Computed values

[PBE+D3(BJ)] ordered ZrBr3.5Cl0.5 (P1): excess enthalpy over a mechanical mixture of P2/c ZrCl4 and P2/c ZrBr4 = 1.461 meV per atom
[PBE+D3(BJ)] ordered ZrBr2.5Cl1.5 (P1): excess enthalpy over a mechanical mixture of P2/c ZrCl4 and P2/c ZrBr4 = 2.618 meV per atom
[TPSS] ordered ZrBr1.5Cl2.5 (P1) (remark: doubtful: it includes the strain energy of another functional's geometry): excess enthalpy over a mechanical mixture of P2/c ZrCl4 and P2/c ZrBr4 = 0.342 meV per atom
[r²SCAN] Br2Cl2Zr (P2) (remark: doubtful: it includes the strain energy of another functional's geometry): excess enthalpy over a mechanical mixture of P2/c ZrCl4 and P2/c ZrBr4 = 2.186 meV per atom